First-principles data

| compound | case | theory | remark | result |
|---|---|---|---|---|
| F-covered Rh(111) (9.1 F atoms per nm² on the terrace) | etch step *RhF3 + *F → RhF4(g) (the Rh is an adatom, and takes F from the terrace), surface unit cell of 0.99 nm² | RPBE//r2SCAN+rVV10 | not checked against measurements; its electronic state is in doubt; r2SCAN+rVV10's magnetism here may be an artefact; the open-shell product is less sure | overall barrier including desorption (largest rise from any state to a later one) 0.52 eV |
| low-cristobalite SiO2(101) carrying 4.9 single silanol (≡Si–OH) sites per nm² | etch step (*O)3HfF + HF(g) + H2O(g) → (*O)2HfF2···*OH + H2O(g) (HF adding across the Hf-O back bond, with H2O as the proton's relay; Hf in place of the reacting Si atom), 1.63 nm² supercell | HSE06-D3(BJ)//r2SCAN+rVV10 | r2SCAN+rVV10 missed its lab check on barriers; a better way to the gas may need less; no saddle was found | overall energy barrier (largest increase from any state to a subsequent one, including desorption) 0.82 eV |
| Si(100)-(2×1), with one H on each dimer atom | reaction Si-H* + Hf(NEt2)4 → Si-Hf(NEt2)3* + HNEt2 (ligand exchange on a hydrogen-ended surface), 1.18 nm² cell | HSE06-D3(BJ)//r2SCAN+rVV10 | not checked against measurements; a lower path may exist | overall energy barrier including desorption (largest rise from any state to a later one) 0.65 eV |
| O out-diffusion at the Ir(111) surface | O_sub → O_ads between lowest-energy sites, starting depth ≤ 2.15 Å, weakest-bound of 3 adatoms per cell (5.2 nm⁻²), the rest coadsorbed | RPBE on rescaled rev-vdW-DF2 geometries | not checked against measurements | overall energy barrier without zero-point correction 0.24 eV |